First-principles data

r2SCAN+rVV10//rev-vdW-DF2 gives Si/Ti-terminated Ti5Si3(0001) with adsorbed SiFI3 (remark: the same calculation in rev-vdW-DF2 missed its lab check; run without spin, with rev-vdW-DF2's change with spin added; some starts fell apart, so it may be short-lived) an E_ad (negative = bound) of -1.78 eV and a ΔE_form (ref. HF(g), SiH4(g), HI(g), H2(g)) of -5.10 eV. LAK on r2SCAN geometries gives a Zn atom (bonded to 4 O at 1.87 to 2.10 Å) in non-crystalline InGaZnO4 formed by cooling at 270 kelvin per picosecond (defect-free, quenched sample 3) (remark: such values missed their lab check; a learned potential made the glass) a ⁶⁷Zn C_Q of 22.9 MHz. HSE06 ΔSCF on r2SCAN+rVV10 geometries predicts that a C atom (bonded to H and 2 C; C-C 1.37 to 1.44 Å) of intact adsorbed pyrrole on dried amorphous SiO2 substrate with exposed, strained silicon sites and 1.4 × 10¹⁴ free OH groups per cm² (coverage 0.69 per nm²) (remark: its lab check passed, but had no case like this; one small patch, and a learned potential made the glass; the surface is metastable, as it has a lower form; less sure, as electrons probably drifted into a level that the hole pulls down) has a C 1s core-electron binding energy (CEBE) from the adsorbate-free substrate's vacuum level on a scale anchored to one measured line of 291.72 eV. ωB97M-V//ωB97X-D3(BJ) gives the gas-phase ion-pair formation e⁻ + PHMe → PH⁻ + CH3⁺ + e⁻ (remark: not checked against measurements) a thermodynamic threshold (T = 0 K) of 11.63 eV. r2SCAN+rVV10 gives the reaction SiH2CH3* → SiH* + CH4(g) (elimination from an adsorbed fragment; the group's CH3 leaves with one of its own H atoms) at two bonded surface atoms (Ge-SiH2CH3 and Ge-H) on otherwise H-covered Ge(110) (1.36 nm² cell) (remark: not checked against measurements) an activation barrier relative to the start of the reaction pathway of 2.76 eV and a reverse barrier from the adsorbed products of 1.07 eV. PBEsol gives L12 ScPd3 (Pm-3m) (remark: not checked against measurements) a combined area of the spin-up and spin-down Fermi surfaces of 27.3 Å⁻², a Fermi velocity averaged over the Fermi surface of 5.29 ×10⁵ m/s and a g(E_F), electronic density of states per atom at the Fermi level of 0.680 states/(eV atom). r2SCAN predicts that an extra Bi atom in amorphous Ta36Si14N50 (relaxed from the largest voids, mean over sites) (remark: a learned potential made the glass) has a Bi Bader charge at the local minimum of 0.24 e, a V_Bader(Bi) at the energy minimum of 23.3 Å^3, a Bi magmom, relaxed site of 0.0 μ_B and a nearest-neighbour distance from Bi at its equilibrium position of 2.45 angstrom. r2SCAN+rVV10//rev-vdW-DF2 predicts that *SiClI → *SiCl + *I on t-WSi2(112) (tetragonal phase, Si-terminated) (remark: not checked against measurements) has a reaction energy for separately adsorbed reactants and products of -0.31 eV. HSE06 (relaxed in HSE06) gives chlorine incorporated in place of oxygen in an amorphous oxide of In, Ga and Zn in the atomic ratio 10:1:1 (at an O site originally bonded to In at 2.01 Å, In at 2.12 Å, In at 2.14 Å, Fermi level at the conduction band minimum, against ½Cl2 and ½O2) (remark: a learned potential made the glass; not checked against measurements; one site in one model) a charged-state formation energy (q = +1) of 1.23 eV and a charged-state formation energy (q = -1) of 2.75 eV. r2SCAN predicts that boron impurity at the CSL Σ5 (310)[001] symmetric tilt boundary in fcc rhodium (one solute atom per 0.91 nm²) (remark: not checked against measurements) has an E_seg^FS of an interstitial solute from bulk Rh, solute kept at its as-cleaved position (negative = bound) of -1.06 eV. r2SCAN on HSE06 geometries gives a vacancy of Ti in anatase TiO2 (I41/amd) (charge -3, spin 1/2, about C2v symmetry, nucleus: Ti with 6 O at 1.80 to 2.16 Å, 1.98 Å from the atom with the most spin, mean of 2 alike) (remark: this charge is never the stable one) an e²qQ/h of ⁴⁷Ti of -15.6 MHz and a spin density integrated over the atom's Voronoi cell of -0.030 electrons. HSE06 ΔSCF on r2SCAN+rVV10 geometries gives a surface In atom (bonded to 3 P, and to O of the adsorbate; 0.5 Å below the adsorbate-free surface's top heavy atom) beside intact adsorbed acetic acid on bare InP(110) surface (coverage 0.68 per nm²) (remark: its lab check passed, but had no case like this) an indium 3d5/2 core-electron binding energy shift (ΔCEBE) from the same level in the substrate of 0.11 eV. PBEsol on r2SCAN geometries predicts that Co migration by the vacancy mechanism in TiAlN2 (I41/amd) (an ordered alloy, on N's site, paired with a vacancy of N) (remark: not checked against measurements; a lower path may be missing; activation energies built on it missed their lab check) has a barrier to long-range 3D migration of 3.27 eV and a maximum saddle-point energy of the dopant-moving jumps, with the lowest dopant–vacancy pair as zero of 0.76 eV. ωB97M-V/SMD//B3LYP-D4 with no outer waters and a literature proton hydration energy predicts that the reaction [As(OH)3] + Cl⁻ + H⁺ ⇌ [AsCl(OH)2] + H2O in aqueous solution (remark: not checked against measurements, and ωB97M-V/SMD's mean absolute error on binding constants is 8.1 log units) has a logarithmic equilibrium constant log K at 25 °C of 1.8 and a standard Gibbs free energy change for the reaction at 25 °C of -10.1 kJ/mol. r2SCAN+rVV10 gives the reaction Si-C + HF → Si-F + H-C of one molecule with one Si-C bond in SiBCN (amorphous, 8 at% H, model formula Si28B24N54C8H10) (at one 1.98 Å bond picked for a low transition state, with the attacked Si bonded to 3 N and 1 C, and the leaving C to 1 B and 3 Si at angles of 97°, 102° and 136° to the bond) (remark: this method missed its lab check on reaction energies; the glass is a bond-switching model; other bonds change too; this glass's gap and easiest reactions may be those of defects; the molecule splits at another bond first) a reaction Gibbs energy at 25 °C and 1 bar partial pressure of each gas of 1.68 eV, a reaction Gibbs energy at 400 °C and 1 bar partial pressure of each gas of 2.31 eV and a reaction Gibbs energy at 900 °C and 1 bar partial pressure of each gas of 3.15 eV. HISS gives a C DB with three Si nearest neighbours near the interface of SiO2/4H-SiC, polar faces (0.9 Å into the 4H-SiC from interface 2, the C face, (000-1), of 4H-SiC against SiO2) (remark: one site in one model; one charge is only metastable; the same calculation in HSE06 failed its lab check) a defect level (+1/0) above E_V of 4H-SiC of -0.06 eV.